SevenNet-l3i5 (machine-learned potential) run on TiHfSi₂O₈ in Imm2, #44 (remark: doubtful: the cell and its end members may not have kept one structure) finished: ΔH_mix relative to TiSi₃O₈ (Immm) and Hf₃TiO₈ (Immm) = 77.73 meV atom⁻¹